| Formula | Case | Theory | d_avg(Ni–OH) [Å] | Average Ni–O distance to the coordinated water molecules [Å] | ⟨n_HB⟩ donated to outer-shell waters | Mean number of H-bonds accepted by the solute from the outer waters |
|---|---|---|---|---|---|---|
| [Ni(OH)(H2O)5]⁺ in aqueous solution | octahedral coordination, spin triplet | B3LYP-D4/C-PCM with 12 explicit outer waters | 2.027 | 2.129 | 10.3 | 6 |